crystal & system & functional & remark & apparent activation barrier, referenced to the gas-phase reactant [eV] \\
\hline
HCOOH* dissociation to COOH* + H* on O/Ru(10-15) with 8.9 O atoms/nm² & cell cross-section 1.35 nm^2 & optB88-vdW//rev-vdW-DF2 & the same calculation in rev-vdW-DF2 missed its lab check on clean surfaces' barriers; the layer rearranges into a higher form than its reference, and a lower one may exist; the search may have missed a lower arrangement of the layer; any barrier to entering the layer is left out & 0.02 \\